PdNi(001) surface in C2/m, 17.3 Å film | WC | DOS within ~0.2 eV of EF 1.519 states/eV per atom | spin polarization P close to the Fermi level -79.06 % | highest spin moment of any atom 0.840 μB
cobalt monosilicide(100) surface in Pnma, 5.3 Å film | r2SCAN+rVV10 | WF 5.0 eV; vs measured: CoSi (P213): work function 4.87 eV (polycrystal)
TaSn, (001)-oriented film, about 11 Å thick | rev-vdW-DF2 | WF 4.3 eV
PbCd3S4 in Cm, (010) surface, 6.3 Å film | DFT (PBEsol) | ionisation energy 5.2 eV
NaAg2Cl3(100) surface in I4/mmm, 3.9 Å film | PET-OMAD-S+D3(BJ) (machine-learned potential) | surface energy γ 0.5 J m-2
Cu4Zn2Sn2Se3STe4 in Cm | MS-PBEl (remark: doubtful: it includes the strain energy of another functional's geometry) | mixing energy relative to Cu2ZnSnSe2Te2 and Cu2ZnSnS2Te2 in the Fmm2 structure -0.264 meV per atom
Ba3IrO6(010) surface in C2/m, 12.0 Å film | DFT (PBEsol) (remark: not the ground state) | WF 3.6 eV
Rh3Ni in Fmmm | PET-OMat-S (machine-learned potential) | bulk modulus 235 GPa